amorphous form of InGaZnO4, In atom (bonded to 5 O; 2.73 Å from the defect) at interstitial H (charge -1; as a hydroxyl; nearest metals Ga at 2.4 Å, In at 2.5 Å, In at 2.7 Å, In at 2.9 Å and In at 3.1 Å) by r2SCAN (remark: not checked against measurements; a learned potential made the glass; metals trap two of the electrons, and in HSE06 such forms are almost never as stable as charge +1; includes a lasting rearrangement of the glass; without the cell's charged background, about 0.2 eV higher per unit of positive charge; with the core hole its sign may differ) => initial-state chemical shift of the In 1s binding energy from its mean in the defect-free film 0.51 eV, initial-state chemical shift of the In 1s XPS binding energy from the same atom's defect-free value 0.36 eV